Formula	Space group	System	Theory	Remark	Result
Ir	Fm-3m	cleavage fracture on a (111) plane decorated with In_Ir substitutional defects, indium sheet concentration 3.91/nm², equivalent to 1 in every 4 primitive planar cells, neutral supercell, split at an interlayer distance of 2.22 Å	r²SCAN	-	rigid separation energy (at a rigid opening of 0.25 Å) 0.490 J/m²; rigid separation energy (at a rigid opening of 0.45 Å) 1.203 J/m²; rigid separation energy (at a rigid opening of 0.65 Å) 1.922 J/m²; rigid separation energy (at a rigid opening of 0.9 Å) 2.685 J/m²; rigid separation energy (at a rigid opening of 1.4 Å) 3.672 J/m²; rigid separation energy (at a rigid opening of 2.2 Å) 4.307 J/m²
Mo3Si	Pm-3n	vacancy-mediated migration of osmium, Mo-site species + V_Mo pair, chemical-potential range cut off by elemental precipitation or spontaneous vacancies, stability against other compounds not imposed	r²SCAN	this method missed its lab check; an upper bound; diffusion in real samples may be far faster	activation energy of diffusion with equilibrium vacancies (Mo-rich) 4.83 eV; activation energy of diffusion with equilibrium vacancies (Si-rich) 4.38 eV
B-Nb2O5	C2/c	barium on the niobium site (Ba_{Nb})	HSE	-	zero phonon line (electron capture at charge 0) 2.30 eV; relaxation energy (electron capture at charge 0) 1.31 eV; mean phonon energy (electron capture at charge 0) 87 meV; lower bound on the Huang Rhys factor (electron capture at charge 0) 15.2; classical barrier to nonradiative capture (electron capture at charge 0) 0.18 eV; emission peak if radiative (electron capture at charge 0) 0.99 eV
interstitial O atom close to the interface of a-Al2O3 with bixbyite-type In2O3(001)	-	0.0 Å into the amorphous Al2O3 from interface 2, bonded to 1 Al + 1 In + 1 O at charge +2, bonded to 4 In at charge -2, Fermi level at the VBM of bixbyite In2O3, against O2 molecules	HISS	one site in one model; not converged with the cell's size; not checked against measurements	formation energy (charge +2) -2.53 eV
diamond cubic Si	Fd-3m	gold–silicon defect pair (Au_{Si}–Si_{i}), net magnetization 1 μB (q = 0), 0 μB (q = -1), metastable geometry for q = -1	DD-r2SCAN	it has rearranged away from the named sites; one charge is never the lowest (negative U); such values missed their lab check	relaxation energy (charge 0, from the geometry of charge -1) 0.01 eV; Huang Rhys factor (charge 0, from the geometry of charge -1) 0.24; effective phonon energy (charge 0, along the 0/-1 configuration coordinate) 34 meV; relaxation energy (charge -1, from the geometry of charge 0) 0.01 eV; Huang Rhys factor (charge -1, from the geometry of charge 0) 0.23; effective phonon energy (charge -1, along the 0/-1 configuration coordinate) 33 meV
cristobalite-like GeSe2	I-42d	boron interstitial defect (B_{i})	r2SCAN+rVV10	-	Bader charge of the B atom (defect charge -3) 0.23 e
MgZn7Se8	F-43m	interstitial Ag, an ordered alloy	HSE06 + a hydrogenic model with r2SCAN's band mass	a lower state may be missing; less sure for a partly filled d or f shell; the host's gap may be too narrow; this method missed its lab check	transition level above valence band (+1/0) 2.47 eV; transition level below conduction band (+1/0) 0.02 eV
TaN	P-62m	argon trapped by the nitrogen vacancy	r2SCAN+rVV10 on rescaled r2SCAN geometries	not checked against measurements; the small cell strains the interstitial, raising its energy	log10 of the vacancies per host atom needed to trap half of the Ar (100 °C) -29.7; log10 of the vacancies per host atom needed to trap half of the Ar (400 °C) -16.8; log10 of the vacancies per host atom needed to trap half of the Ar (800 °C) -10.8
hafnon (HfSiO4)	-	nitrogen–vacancy defect pair (N_{O}–Va_{O}), charge +3, C1 symmetry, local vibrational mode: the 2nd highest of 2, in a phonon gap	PBEsol at r2SCAN's lattice	its lab check passed, but had no case like this	harmonic wavenumber 745 cm-1
w-AlN	-	yttrium–vacancy defect pair (Y_{Al}–Va_{N}), charge 0, spin 1/2, about Cs symmetry, nucleus: Al with 4 N at 1.88 to 1.93 Å, 4.78 Å from the atom with the most spin	PBEsol on HSE06 geometries	-	quadrupole coupling eQVzz/h of ²⁷Al 3.93 MHz; net spin on the atom (in its Voronoi cell) 0.007 electrons
monoclinic ZrO2	P21/c	lanthanum–nitrogen defect pair (La_{Zr}–N_{O}), charge +3, spin 1/2, on the O site with 3 Zr at a mean 2.09 Å, about C1 symmetry, nucleus: Zr with 7 O at 2.02 to 2.30 Å and 1 N at 2.58 Å, 2.58 Å from the atom with the most spin	PBEsol on HSE06 geometries	the sign means little, as η is near 1	quadrupole coupling eQVzz/h of ⁹¹Zr -36.2 MHz
p(2×1)-O/Mo(110) (0.5 ML, threefold hollow)	-	Co atom (in C12H10Co2O6; bonded to 6 C and Co) of reacted dicobalt hexacarbonyl tert-butylacetylene (rearranged), 0.55 nm⁻² coverage	RPBE ΔSCF on r2SCAN+rVV10 geometries	not checked against measurements; other products may be lower; less sure for a transition metal in a compound	core-level Co 2p3/2 binding-energy shift (relative to Co bonded to 5 C and Co in gaseous CCTBA, after adding the adsorbate-free surface's work function) -1.30 eV
amorphous ternary oxide containing indium and zinc in a mole ratio of 5 to 1	-	In atom (neighbours O at 2.05, 2.13, 2.15, 2.20, 2.30 and 2.34 Å; nearest metal In at 3.06 Å), quenched structure 5, no defects	HSE06 ΔSCF on r2SCAN geometries	not checked against measurements; a learned potential made the glass	core-level In 3d binding-energy shift (relative to its element's mean in the defect-free film) 0.03 eV
InAl3P4	P-43m	Mn on Al's site, an ordered alloy	HSE	this method missed its lab check on levels	emission width at 300 K (electron capture at charge 0) 0.27 eV
N substituting for O near the a-HfO2/a-In2O3 interface	-	5.5 Å into the a-In2O3 from interface 1	HSE	one site in one model; one charge is only metastable; the glass itself may hold the carrier; includes a wider rearrangement of the stack; a lower state of another sort isn't counted; an unsure charge correction; this method missed its lab check	transition level above valence band of amorphous In2O3 (+5/+4) 2.55 eV
amorphous ternary oxide containing gallium and zinc in a mole ratio of 1 to 2	-	Ga atom (neighbours O at 1.86, 1.88, 1.88 and 1.92 Å; nearest metal Zn at 2.80 Å; 4.9 Å from the defect) at an O vacancy holding one H (charge 0; as H on metal; the missing O was bonded to 3 Ga; nearest metals Ga at 1.7 Å, Ga at 1.9 Å, Ga at 2.3 Å, Zn at 3.4 Å and Zn at 3.7 Å)	LAK on r2SCAN geometries	not checked against measurements; a learned potential made the glass; it may ionize in a larger cell; the isotropic part lacks core polarization; this form is never the stable one in HSE06	isotropic ⁶⁹Ga hyperfine coupling 174 MHz; principal ⁶⁹Ga hyperfine value (smallest in size) 170 MHz; principal ⁶⁹Ga hyperfine value (middle in size) 171 MHz; principal ⁶⁹Ga hyperfine value (largest in size) 183 MHz